- cubic HgNiF3 in Pm-3m, cubic: r²SCAN density of states within about 0.2 eV of the Fermi level 0.345 states/eV per atom, spin polarisation near the Fermi level 45.55 %, largest spin moment on one atom 1.802 μB